formula	case	functional	remark	log10 of the uptake rate on oxidised Mo over that on SiO2 at 150 °C	log10 of the uptake rate on oxidised Mo over that on SiO2 at 250 °C	log10 of the uptake rate on oxidised Mo over that on SiO2 at 350 °C
non-crystalline MoO3 bearing 4.1 surface OH per nm² as a stand-in for the native oxide of Mo metal in comparison with non-crystalline SiO2 bearing 4.1 surface OH per nm²	initial uptake of (cyclopentadienyl)tris(dimethylamido)hafnium with no inhibitor, precursor at 10 Pa	transition-state theory on r2SCAN+rVV10 (no better than guessing on published processes)	this method missed its lab check on sticking probabilities; first steps on ideal surfaces, not a film's selectivity; one patch of a glass that a learned potential made; the slab has a lower form; this approach missed its lab check on selectivity; uptake on oxidised Mo may be too high	0.0	0.0	0.0